Simulation summary

crystal & symmetry & case & theory & remark & result \\
\hline
Rb$_{3}$RhF$_{6}$ & P-3m1 & - & SevenNet-0 (machine-learned potential) & - & bulk modulus 13 GPa \\
MnPdO4 & P21/c & neutral Pd vacancy, 36-atom cell & DFT (r2SCAN) & - & mean outward shift of the defect site's first shell of neighbours 0.105 Å; largest shift of a host atom 0.203 Å \\
Ag7Au & P-1 & - & DFT (r2SCAN) & - & density of states within about 0.4 eV of the Fermi level 0.247 states/eV per atom \\
SnSi$_{2}$Ge$_{3}$ & P-4m2 & Va$_{\mathrm{Si}}^{×}$ center (site 1 of 2), 24-atom supercell, elemental reference states & BLYP & doubtful: it includes the strain energy of another functional's geometry & defect formation energy 1.95 eV \\
Mg$_{12}$PdIn$_{3}$ & P4/mmm & Va$_{\mathrm{Mg}}^{×}$ center (site 2 of 5), simulation box of 32 atoms & DFT (r2SCAN) & - & density of states within about 0.4 eV of the Fermi level 0.392 states/eV per atom \\
Ca$_{5}$PdAg$_{4}$ & P4/mmm & (110) facet, film thickness 5.1 Å & DFT (r2SCAN) & - & density of states within about 0.2 eV of the Fermi level 0.549 states/eV per atom \\
ZrCr$_{6}$Ge$_{6}$ & P6/mmm & (10-11) facet, film thickness 3.8 Å & DFT (r2SCAN) & - & density of states within about 0.2 eV of the Fermi level 0.467 states/eV per atom \\
Hf4Zr4CN7 & Cm & neutral Zr vacancy (site 2 of 4), 48-atom cell & HISS & - & density of states within about 0.4 eV of the Fermi level 0.207 states/eV per atom \\
RhCo$_{5}$Al$_{6}$ & P4/mmm & - & DFT (PBEsol) & - & density of states within about 0.4 eV of the Fermi level 0.469 states/eV per atom \\
Ag$_{4}$Cu$_{3}$ & I4mm & - & r2SCAN+SOC & - & density of states within about 0.2 eV of the Fermi level 0.270 states/eV per atom \\
TiTaGe & I4/mmm & Zr$_{\mathrm{Ta}}$ center, substituted fraction x = 1/10 & DFT (LDA) & - & density of states within about 0.4 eV of the Fermi level 0.674 states/eV per atom \\
Fr$_{2}$LiAlF$_{6}$ & P-3m1 & Va$_{\mathrm{F}}^{×}$ center, simulation box of 30 atoms & hybrid DFT (HSE06) & - & mean outward shift of the defect site's first shell of neighbours 0.062 Å; largest shift of a host atom 0.130 Å \\